Computed values

Calculations on thermal ALD of Ru on Ru(0001) from Ru(PhEt)(chd), then N2O (doses: 10 Pa for 2 s then 100 Pa for 10 s, with 5 s purges, PhEt: ethylbenzene, chd: 1,3-cyclohexadiene) with a mean-field microkinetic model on rev-vdW-DF2 (worse than guessing on published processes) (remark: this model missed its lab check; the model has no sink for the precursor's carbon, so any that stays limits growth; no growth of Ru, with solid C favoured; that may be false, as this functional puts deposition too far uphill) yield a net GPC (Ru, 100 °C) of 0.00 atoms/nm² and a net GPC (Ru, 200 °C) of 0.00 atoms/nm².